compound; space group; case; method; result
CrIr9V2; P4/mmm; -; r2SCAN; "states at Fermi level with spin-orbit coupling 0.68 per eV per atom; cohesive energy with spin-orbit coupling 6.29 eV/atom"
Br4Gd3NpO4; Amm2; 237Np Mössbauer effect; r2SCAN+rVV10; isomer shift against NpAl2 (Np) 26 mm/s
B2Fe2Sc; I4/mmm; -; r2SCAN; "unscreened plasma energy of free electrons 4.40 eV; least unscreened plasma energy over polarisations 4.35 eV; lowest plasmon 19.81 eV; plasmonic quality −ε1/ε2 at 633 nm 0.07; sunlight absorbed by an opaque piece 41 %; daylight through a 10 nm film 21 %"
N2H4·H2O; P3_121; -; r2SCAN+rVV10; "field gradient Vzz (O) -10.9 ×10²¹ V/m²; field gradient's asymmetry (O) 0.88; quadrupole coupling size (O) 6.72 MHz; highest NQR line (O) 1.81 MHz; field gradient Vzz (N) -10.2 ×10²¹ V/m²; field gradient's asymmetry (N) 0.83"
BaPtSb; I41md; -; r2SCAN+rVV10; "mean Bader charge (Ba) 1.32 e; mean Bader charge (Pt) -1.07 e; mean Bader charge (Sb) -0.25 e"
GdSn6V6; P6/mmm; -; r2SCAN; "elastic constant (C11) 175 GPa; elastic constant (C12) 30.8 GPa; elastic constant (C13) 40.5 GPa; elastic constant (C33) 243 GPa; elastic constant (C44) 78.3 GPa"
Au2In2Sc; Pmmn; -; r2SCAN; "states at the Fermi level per eV per atom of its element (Sc 3d) 0.55; states at the Fermi level per eV per atom of its element (Au 5d) 0.050; states at the Fermi level per eV per atom of its element (In 5s) 0.046; states at the Fermi level per eV per atom of its element (In 5p) 0.20"
Ge5Rh3Tm2; C2/c; -; r2SCAN; "mean Bader basin volume (Tm) 15.6 Å³; mean Bader basin volume (Rh) 19.3 Å³; mean Bader basin volume (Ge) 17.0 Å³"